DFT results

Task: estimate the HSE06 on r2SCAN geometries result for an O atom (bonded to 1 In, 1 Ga and 1 Zn; 2.73 Å from the defect) at an O vacancy holding one H (charge +1; as H on metal; the missing O was bonded to 3 In and 1 Ga; nearest metals Ga at 1.9 Å, In at 2.2 Å, In at 2.4 Å, In at 2.6 Å and Zn at 3.3 Å) in amorphous InGaZnO4 of low density (5.53 g/cm³) (remark: such values missed their lab check; a learned potential made the glass; includes a lasting rearrangement of the glass).
Answer: ¹⁷O quadrupolar coupling constant C_Q 5.39 MHz

Task: estimate the LAK on r2SCAN geometries result for an O atom (bonded to 1 In and 3 Zn; 3.09 Å from the defect) at interstitial H (charge -1; as H on metal; nearest metals Zn at 1.7 Å, Zn at 1.7 Å, Zn at 2.6 Å, Zn at 2.6 Å and Zn at 2.7 Å) in In-Zn-O in the amorphous phase (In:Zn at. ratio 1:3) (remark: such values missed their lab check; a learned potential made the glass; usually not the lowest form at this charge).
Answer: ¹⁷O quadrupolar coupling constant C_Q -1.65 MHz

Task: estimate the HSE06 on r2SCAN geometries result for an O atom (bonded to 1 In and 3 Zn; 3.02 Å from the defect) at interstitial H (charge -1; as a hydroxyl; nearest metals Zn at 2.5 Å, In at 2.6 Å, Zn at 2.6 Å, Zn at 2.9 Å and Zn at 3.0 Å) in a-In–Ga–Zn–O with cation ratio In:Ga:Zn = 1:1:2 (remark: such values missed their lab check; a learned potential made the glass; it may ionize in a larger cell; metals trap two of the electrons, and in HSE06 such forms are almost never as stable as charge +1; includes a lasting rearrangement of the glass).
Answer: ¹⁷O quadrupolar coupling constant C_Q -5.30 MHz

Task: estimate the HSE06 on r2SCAN geometries result for an O atom (bonded to 1 Ga and 3 Zn; to 1 Ga and 2 Zn without the defect; 2.70 Å from the defect) at an O vacancy holding one H (charge +1; as H on metal; the missing O was bonded to 1 In, 1 Ga and 1 Zn; nearest metals Zn at 1.7 Å, Ga at 2.0 Å, In at 2.6 Å, Ga at 3.1 Å and Ga at 3.2 Å) in a-In–Ga–Zn–O with cation ratio In:Ga:Zn = 1:3:2 (remark: such values missed their lab check; a learned potential made the glass; the sign means little, as η is near 1).
Answer: ¹⁷O quadrupolar coupling constant C_Q 3.54 MHz

Q: What does LAK on r2SCAN geometries give for an O atom (bonded to 1 In, 1 Ga and 1 Zn; to 1 In and 2 Ga without the defect; 2.32 Å from the defect) at an O vacancy (charge +2; the missing O was bonded to 2 In, 1 Ga and 1 Zn; nearest metals Zn at 2.1 Å, In at 2.5 Å, In at 2.5 Å, Ga at 2.7 Å and In at 3.5 Å) in a-In–Ga–Zn–O with cation ratio In:Ga:Zn = 3:1:1 (remark: such values missed their lab check; a learned potential made the glass; includes a lasting rearrangement of the glass)?
A: The ¹⁷O quadrupolar coupling constant C_Q is 4.38 MHz.

Task: estimate the HSE06 on r2SCAN geometries result for an O atom (bonded to 4 In; 2.92 Å from the defect) (the lower in coupling of 2 such) at an O vacancy holding two H (charge +2; as one H on metal and a hydroxyl; the missing O was bonded to 4 In; nearest metals In at 2.1 Å, In at 2.2 Å, In at 2.3 Å, In at 2.3 Å and In at 3.4 Å) in amorphous In-Ga-Zn oxide (In:Ga:Zn = 10:1:1) (remark: such values missed their lab check; a learned potential made the glass).
Answer: ¹⁷O quadrupolar coupling constant C_Q 1.23 MHz

Q: What does HSE06 on r2SCAN geometries give for an O atom (bonded to 1 In and 2 Ga at 1.84 to 2.38 Å) in a-In–Ga–Zn–O with cation ratio In:Ga:Zn = 2:1:2 (quenched sample no. 4, free of defects) (remark: such values missed their lab check; a learned potential made the glass)?
A: The ¹⁷O quadrupolar coupling constant C_Q is 3.22 MHz.

Task: estimate the HSE06 on r2SCAN geometries result for an O atom (bonded to 2 Ga and 1 Zn; 2.53 Å from the defect) at an O vacancy holding two H (charge 0; as two H on metals; the missing O was bonded to 2 Ga and 2 Zn; nearest metals Ga at 1.9 Å, Zn at 2.3 Å, Zn at 2.7 Å, Zn at 3.0 Å and Ga at 3.0 Å) in Ga-Zn-O in the amorphous phase (Ga:Zn at. ratio 1:1) (remark: such values missed their lab check; a learned potential made the glass).
Answer: ¹⁷O quadrupolar coupling constant C_Q 4.78 MHz

Task: estimate the HSE06 on r2SCAN geometries result for an O atom (neighbours Zn at 1.88 Å (which has 4 O), Zn at 1.92 Å (4 O), In at 2.27 Å (6 O), Zn at 2.47 Å (4 O); 2.57 Å from the defect) at an O vacancy holding one H (charge -1; as H on metal; the missing O was bonded to 4 Zn; nearest metals Zn at 1.1 Å, Zn at 1.6 Å, Zn at 2.2 Å, Zn at 3.2 Å and Zn at 3.3 Å) in a-In–Ga–Zn–O with cation ratio In:Ga:Zn = 1:1:4 (remark: such values missed their lab check; a learned potential made the glass; metals trap two of the electrons, and in HSE06 such forms are almost never as stable as charge +1; includes a lasting rearrangement of the glass).
Answer: ¹⁷O quadrupolar coupling constant C_Q -1.09 MHz and quadrupole asymmetry parameter η 0.47

Task: estimate the r²SCAN result for an O atom (bonded to 1 In and 2 Ga; 1.72 Å from the defect) at an O vacancy (charge +2; the missing O was bonded to 1 In and 2 Ga; nearest metals Ga at 1.9 Å, In at 2.5 Å, Ga at 2.7 Å, In at 3.4 Å and Ga at 3.5 Å) in In-Ga-O in the amorphous phase (In:Ga at. ratio 1:1) (remark: such values missed their lab check; a learned potential made the glass; includes a lasting rearrangement of the glass).
Answer: ¹⁷O quadrupolar coupling constant C_Q 5.30 MHz and quadrupole asymmetry parameter η 0.47

Task: estimate the HSE06 on r2SCAN geometries result for an O atom (bonded to 2 In, 1 Ga and 1 Zn; 3.04 Å from the defect) at interstitial H (charge -1; as H on metal; nearest metals Zn at 1.8 Å, In at 1.8 Å, Ga at 2.3 Å, Zn at 2.6 Å and In at 3.5 Å) in amorphous In-Ga-Zn oxide (In:Ga:Zn = 3:1:2) (remark: such values missed their lab check; a learned potential made the glass; usually not the lowest form at this charge).
Answer: ¹⁷O quadrupolar coupling constant C_Q 2.18 MHz

Q: What does r²SCAN give for an O atom (bonded to 2 In and 1 Zn; 2.93 Å from the defect) at an O vacancy holding one H (charge -1; as H on metal; the missing O was bonded to 1 In, 1 Ga and 2 Zn; nearest metals Ga at 1.7 Å, Zn at 2.1 Å, In at 2.5 Å, Zn at 2.9 Å and Zn at 3.5 Å) in a-In–Ga–Zn–O with cation ratio In:Ga:Zn = 4:2:3 (remark: such values missed their lab check; a learned potential made the glass; it may ionize in a larger cell; metals trap two of the electrons, and in HSE06 such forms are almost never as stable as charge +1)?
A: The ¹⁷O quadrupolar coupling constant C_Q is 3.94 MHz and the quadrupole asymmetry parameter η is 0.63.

Task: estimate the r2SCAN with semicore states result for an O atom (bonded to 2 In and 1 Ga at 1.83 to 2.18 Å) in a-In–Ga–Zn–O with cation ratio In:Ga:Zn = 4:1:1 (quenched sample no. 3, free of defects) (remark: such values missed their lab check; a learned potential made the glass).
Answer: ¹⁷O quadrupolar coupling constant C_Q 4.64 MHz

Task: estimate the r²SCAN result for an O atom (bonded to 1 In, 1 Ga and 2 Zn at 1.90 to 2.23 Å) in a-In–Ga–Zn–O with cation ratio In:Ga:Zn = 2:1:3 (quenched sample no. 2, free of defects) (remark: such values missed their lab check; a learned potential made the glass).
Answer: ¹⁷O quadrupolar coupling constant C_Q 4.03 MHz and quadrupole asymmetry parameter η 0.36

Task: estimate the r²SCAN result for an O atom (bonded to 2 Ga and 2 Zn at 1.87 to 2.15 Å) in a-In–Ga–Zn–O with cation ratio In:Ga:Zn = 1:3:6 (quenched sample no. 2, free of defects) (remark: such values missed their lab check; a learned potential made the glass).
Answer: ¹⁷O quadrupolar coupling constant C_Q -2.50 MHz and quadrupole asymmetry parameter η 0.69

Task: estimate the LAK on r2SCAN geometries result for an O atom (bonded to 1 In and 2 Ga; 2.50 Å from the defect) at interstitial H (charge -1; as H on metal; nearest metals Ga at 1.8 Å, In at 2.0 Å, Ga at 2.8 Å, Ga at 3.0 Å and Ga at 3.2 Å) in a-In–Ga–Zn–O with cation ratio In:Ga:Zn = 2:3:1 (remark: such values missed their lab check; a learned potential made the glass; usually not the lowest form at this charge).
Answer: ¹⁷O quadrupolar coupling constant C_Q 5.32 MHz

Task: estimate the HSE06 on r2SCAN geometries result for an O atom (bonded to 3 Ga; 3.14 Å from the defect) at interstitial H (charge +1; as a hydroxyl; nearest metals Ga at 2.5 Å, In at 2.7 Å, Ga at 2.8 Å, Zn at 2.8 Å and In at 2.9 Å) in a-In–Ga–Zn–O with cation ratio In:Ga:Zn = 2:2:1 (remark: such values missed their lab check; a learned potential made the glass).
Answer: ¹⁷O quadrupolar coupling constant C_Q 5.72 MHz

Task: estimate the LAK on r2SCAN geometries result for an O atom (bonded to 1 In and 3 Zn; 3.27 Å from the defect) at an O vacancy (charge +2; the missing O was bonded to 2 In and 2 Zn; nearest metals Zn at 2.1 Å, In at 2.3 Å, In at 2.5 Å, Zn at 3.0 Å and Zn at 3.1 Å) in In-Zn-O in the amorphous phase (In:Zn at. ratio 1:1) (remark: such values missed their lab check; a learned potential made the glass).
Answer: ¹⁷O quadrupolar coupling constant C_Q 2.71 MHz

Task: estimate the r²SCAN result for an O atom (bonded to 1 In, 2 Ga and 1 Zn; to 1 In, 1 Ga and 1 Zn without the defect; 1.74 Å from the defect) at an O vacancy holding one H (charge +1; as H on metal; the missing O was bonded to 1 In, 1 Ga and 2 Zn; nearest metals In at 1.9 Å, Zn at 2.0 Å, Zn at 2.1 Å, Ga at 2.2 Å and Ga at 3.6 Å) in a-In–Ga–Zn–O with cation ratio In:Ga:Zn = 2:1:1 (remark: such values missed their lab check; a learned potential made the glass).
Answer: ¹⁷O quadrupolar coupling constant C_Q -1.84 MHz and quadrupole asymmetry parameter η 0.83

Task: estimate the HSE06 on r2SCAN geometries result for an O atom (bonded to 1 In, 1 Ga and 1 Zn; 3.83 Å from the defect) at an O vacancy (charge 0; the missing O was bonded to 2 In and 1 Zn; nearest metals In at 1.6 Å, In at 2.3 Å, Ga at 2.8 Å, Zn at 2.9 Å and Ga at 3.4 Å) in a-In–Ga–Zn–O with cation ratio In:Ga:Zn = 3:2:1 (remark: such values missed their lab check; a learned potential made the glass).
Answer: ¹⁷O quadrupolar coupling constant C_Q -5.29 MHz

Task: estimate the HSE06 on r2SCAN geometries result for an O atom (bonded to 2 In and 2 Zn; 2.78 Å from the defect) at interstitial H (charge -1; as a hydroxyl; nearest metals Zn at 2.2 Å, In at 2.6 Å, Zn at 2.9 Å, In at 3.1 Å and In at 3.1 Å) in In-Zn-O in the amorphous phase (In:Zn at. ratio 2:1) (remark: such values missed their lab check; a learned potential made the glass; the structure isn't a minimum in HSE06; it may ionize in a larger cell; metals trap two of the electrons, and in HSE06 such forms are almost never as stable as charge +1; includes a lasting rearrangement of the glass; the sign means little, as η is near 1).
Answer: ¹⁷O quadrupolar coupling constant C_Q 1.45 MHz